[LDA] Cs2TlInCl4 (P2/m) (remark: doubtful): hole mass (harmonic mean over directions) = 1.212 m_e
[BLYP] Sr₂AuP (R3m, No. 160) (remark: doubtful): hole mass (harmonic mean over directions) = 1.681 m_e
[MS1] InAlS₂ (Cm, No. 8): hole mass (harmonic mean over directions) = 0.404 m_e
[mBEEF] CdZn4Se4Te (Imm2): hole mass (harmonic mean over directions) = 0.582 m_e
[HLE17] Ga₅AlPAs₅ (P3m1, No. 156): hole mass (harmonic mean over directions) = 0.165 m_e
[r2SCAN] InBiS4 (P2/c) (remark: doubtful: the gap is so narrow that the bands may be inverted): hole mass (harmonic mean over directions) = 0.205 m_e
[PBEsol] VSn₃O₈ (Immm, No. 71) (remark: doubtful): hole mass (harmonic mean over directions) = 2.057 m_e
[r2SCAN+SOC] Ca₂ZrTiN₄ (P4mm, No. 99): hole mass (harmonic mean over directions) = 0.574 m_e
[PBEsol] Cd₃SnTe₄ (I4̄2m, No. 121): hole mass (harmonic mean over directions) = 0.587 m_e
[MS2] BiGaO₃ (Cm, No. 8): hole mass (harmonic mean over directions) = 1.076 m_e
[BLYP] Sc₈S₅O₇ (C2, No. 5) (remark: doubtful): hole mass (harmonic mean over directions) = 0.794 m_e
[EV93] BeZn3S2TeSe (Amm2): hole mass (harmonic mean over directions) = 0.378 m_e
[PBEsol] ZnGeN2 (R-3m): hole mass (harmonic mean over directions) = 0.620 m_e, shear modulus (Hill average) = 101.7 GPa, Young's modulus (Hill average) = 263.9 GPa, elastic constant C11 = 446.4 GPa, elastic constant C12 = 127.8 GPa
[PBEsol] Bi₃SbO₂Te₄ (Cm, No. 8): hole mass (harmonic mean over directions) = 0.336 m_e, shear modulus (Hill average) = 14.28 GPa, Young's modulus (Hill average) = 37.75 GPa, Poisson's ratio (Hill average) = 0.321, longitudinal speed of sound in a polycrystal = 2.662 km/s
[r2SCAN+rVV10] Mg₂Si₂PAs₃ (C2, No. 5): hole mass (harmonic mean over directions) = 0.289 m_e
[r2SCAN] Au₂HgCl₃I (P1, No. 1): hole mass (harmonic mean over directions) = 2.290 m_e
[mTASK] BeAu₂I₃Br (Cm, No. 8): hole mass (harmonic mean over directions) = 0.397 m_e
[LDA] MgTlO₆I (P312, No. 149): hole mass (harmonic mean over directions) = 3.342 m_e, shear modulus (Hill average) = 55.21 GPa, Young's modulus (Hill average) = 145.9 GPa, elastic constant C11 = 242.4 GPa, elastic constant C12 = 111.5 GPa
[r2SCAN+rVV10+SOC] Na₂YInI₆ (R3, No. 146) (remark: doubtful): hole mass (harmonic mean over directions) = 1.400 m_e
[MGGAC] SrAgSCl (P4/nmm, No. 129): hole mass (harmonic mean over directions) = 1.205 m_e
[SCAN] KMgVO₄ (Cmcm, No. 63): hole mass (harmonic mean over directions) = 2.095 m_e
[r2SCAN] Cd₃Mg₂STe₄ (R3m, No. 160): hole mass (harmonic mean over directions) = 0.338 m_e
[r2SCAN] Be₅CdTe₆ (P31m, No. 157): hole mass (harmonic mean over directions) = 0.350 m_e
[SG4] Ag₂SbOF₅ (Imm2, No. 44) (remark: doubtful): hole mass (harmonic mean over directions) = 8.299 m_e